Computed values

formula	system	method	ground-state Bader charge of W [e]	final-state partial charge on W from Bader analysis, including the charge of the core hole [e]
clean W(110)	surface W atom (bonded to 10 W, and to O of the adsorbate; 0.1 Å above the adsorbate-free surface's top heavy atom) beside intact adsorbed iPrOH, adsorbed at an areal density of 0.88/nm²	r2SCAN on r2SCAN+rVV10 geometries	0.24	-0.32